When WTe2 in Pnma is calculated with Boltzmann transport with scattering in proportion to the density of states (r2SCAN's bands fitted to HSE06's, with spin-orbit coupling), the thermoelectric power of the undoped compound at 600 K, with relaxation time inversely proportional to the density of states is -61 uV/K, the thermoelectric power for 10²⁰ electrons/cm³ at 600 K assuming a relaxation time inversely proportional to the density of states is -66 uV/K and the thermopower at p = 10²⁰ cm⁻³ and T = 600 K with a scattering rate proportional to the density of states is -34 uV/K.